Computed values

O vacancy near the a-Al2O3/monolayer-MoS2 interface, distance to interface 1 = 6.2 Å, in a-Al2O3, Al coordination number 3 | HSE06+D3(BJ) (remark: one site in one model) | integrated spin density in charge state +1 1 μ_B | shortest Al-Al distance across the vacancy in charge state +1 3.08 angstrom | Hirshfeld spin population of the most spin-polarized atom, Al, charge state +1 0.34 μ_B
ordered Hf0.5Zr0.5O2 (Pc), N-Sc pair (N_O–Sc_Hf), polar orthorhombic phase, Hf and Zr in alternate (001) planes, charge +3, spin 1/2, on the O site with 2 Hf and 1 Zr at a mean 2.11 Å, about C1 symmetry, nucleus: Zr with 7 O at 2.09 to 2.31 Å, 3.06 Å from the atom with the most spin | hybrid DFT (HSE06) (remark: the isotropic part lacks core polarization) | ⁹¹Zr anisotropic hyperfine coupling constant b (A∥ = a + 2b) -3.39 MHz